LiBr (10-12) (space group P6_3/mmc, No. 194) was studied in r2SCAN meta-GGA, where its surface energy γ equals 0.24 J m-2.
Within r²SCAN+rVV10, CF4 (100) (space group I-43m, No. 217) is found to have a surface energy γ of 0.08 J m-2.
Within r²SCAN+rVV10, the (0001) surface of GeSb2 (space group P-3m1) is found to have a surface energy γ of 0.30 J m-2.
Within r2SCAN meta-GGA, V2Mn5Co2Al3 (01-13) (space group P-3m1, No. 164) is found to have a surface energy γ of 2.24 J m-2.
Within r2SCAN meta-GGA, Co3P (110) (space group Pnma, No. 62) is found to have a surface energy γ of 1.57 J m-2.
The (0001) surface of ZrSnO3 (space group R-3) was studied in r2SCAN meta-GGA, where its surface energy γ equals 0.03 J m-2.
Within r2SCAN meta-GGA, the (001) surface of HfGeBr4Cl2 (space group P1) is found to have a surface energy γ of 0.02 J m-2.
Within r2SCAN meta-GGA, BaLa2O4 (100) (space group Fd-3m, No. 227) is found to have a surface energy γ of 0.84 J m-2.